Calculated properties

rhombohedral LiNbO3 in R3c, Ba_{Nb}, Δμi = 0 for all elements, relative to the elemental phases / DFT-HSE06 (remark: a hybrid suits this metal reservoir poorly; not checked against measurements) / formation energy with Fermi level in mid gap 6.74 eV / most stable charge with Fermi level in mid gap -3 e / formation energy with Fermi level at valence band top (charge +3) 2.56 eV / formation energy with Fermi level at valence band top (charge +1) 5.92 eV / formation energy with Fermi level at valence band top (charge -1) 9.78 eV / formation energy with Fermi level at valence band top (charge -3) 14.44 eV
cleavage by aqueous H3PO4 of the Ti–N bond in a TiF3-NHTi(OH)3 cluster modeling the oxidized surface of titanium nitride, pathway with the entering group first bound to the metal, at 1 M etchant with 3 more explicit waters / PBE0-D3(BJ)/SMD//B3LYP-D4 (remark: this method missed its lab check; includes the metal's uptake of water; the metal may hold too few waters; forms with a further bridge, which can be much lower, were left out) / Gibbs energy of the reactant complex relative to the separated reactants (25 °C) -66.4 kJ/mol / Gibbs energy of the first transition state relative to the separated reactants (Ti-O forms, 25 °C) -45.0 kJ/mol / Gibbs energy of the intermediate relative to the separated reactants (with the bond whole and a new group other than water on the metal, 25 °C) -93.1 kJ/mol / Gibbs energy of the product complex relative to the separated reactants (25 °C) -154.9 kJ/mol